DFT results

At the LDA+U level, MnAs₂O₆ [P3̄1m] shows a largest spin moment on one atom of 4.318 μB.